clean m-HfO2(001), surface Hf atom (bonded to 6 O; 0.8 Å below the adsorbate-free surface's top heavy atom) beside intact adsorbed H2O2, adsorbed at an areal density of 0.95/nm²
functional: r2SCAN+rVV10
remark: the surface is metastable, as it has a lower form; at best metastable, as a reacted form is lower; a bond of the surface opens
min. Hf-O bond distance: 2.05 Å
maximum Hf–O bond length: 2.26 Å